Computed values

transition-state theory on rev-vdW-DF2//r2SCAN+rVV10 run on bare Ru(0001), reaction HfCp2Cl2 → Hf(C5H5)2Cl* + Cl* (HfCp2Cl2 = dichlorobis(cyclopentadienyl)hafnium) at a full inhibitor layer of acetic acid (bound by AcOH → C2H3O2* + ½ H2; 7.6 per nm²), 1.57 nm² cell, gas at 10 Pa (remark: not checked against measurements; a surface atom is drawn up, over an unknown barrier; an inhibitor lifts off the surface, over an unknown barrier; from a constrained structure, not a true saddle; includes a rearrangement of the surface; the inhibitors move aside, over an unknown barrier; with estimated vibrations) finished: log10 of the rate constant of the reaction from the adsorbed state in s⁻¹ (250 °C) = -27.6
PBE0-D3(BJ)//ωB97X-D3(BJ) run on the gas-phase dissociative ionization e⁻ + TaCl4(OAc) → TaCl4⁺ + OAc + 2 e⁻ (remark: not checked against measurements) finished: thermochemical threshold energy at 0 K = 11.26 eV
ωB97X-D3(BJ) run on gaseous OsI⁺, quintet, cation of: osmium monoiodide finished: Hirshfeld charge on the Os atom = 0.69 e, Hirshfeld charge on the I atom = 0.32 e, Hirshfeld spin population on the Os atom = 3.50, Hirshfeld spin population on the I atom = 0.50
r2SCAN+rVV10 run on otherwise hydrogen-covered Si0.75Ge0.25(001)-(2×1) surface, epitaxially strained to the Si lattice parameter (−1.0%), reaction Ge2H6(g) → GeH3* + GeH3* (dissociative adsorption; GeH3 goes to the Ge atom and GeH3 to the Si atom) at the two atoms of one dimer (bare Si and bare Ge), 2.36 nm² supercell (remark: not checked against measurements; one random arrangement of the alloy) finished: adsorption energy before reaction (negative if bound) = -0.59 eV, reaction energy (from the separated reactants to the product, at the best site found) = -2.39 eV
B3LYP-D4/C-PCM run on third transition state in the aqueous cleavage of the Si-C bond of Si(OSiH3)3-CH3 (a cluster model of a low-k organosilicate) by NH2O⁻, 3 further explicit waters, etchant at 1 mol/L, associative path; at this point: Si-C breaks and H transfer finished: Si-C distance (bond to the leaving group) = 2.446 Å, magnitude of the imaginary frequency = 812 cm-1
r2SCAN+rVV10 run on dimerized Si(100)-(2×1) surface saturated with one Cl atom per dimer atom, tricarbonyl(2,3-dimethylbutadiene)ruthenium adsorbed, surface cell area 1.18 nm² finished: shortest distance from the molecule's H to the surface's Cl = 2.89 Å
CCSD(T) with measured sublimation enthalpies run on the reaction Rh(C2H4)2Cp(g) + 49/2 O3(g) → Rh(s) + 9 CO2(g) + 49/2 O2(g) + 13/2 H2O(g) finished: reaction enthalpy at 298 K = -91.97 eV
r2SCAN+rVV10 run on H-free amorphous silicon oxycarbide with 9 at.% C (Si42C10O64 model), reaction Si-C + H2 → Si-H + H-C of one molecule with one Si-C bond, at one 1.89 Å bond picked as typical, with the attacked Si bonded to 3 O and 1 C, and the leaving C to 4 Si at angles of 107°, 114° and 117° to the bond, in the product (remark: the glass is a bond-switching model) finished: distance from the attacked Si to the leaving C = 3.08 Å, distance from the attacked Si to the molecule's attacking H = 1.46 Å, distance from the molecule's attacking H to the transferred H = 1.67 Å, distance from the leaving C to the transferred H = 1.07 Å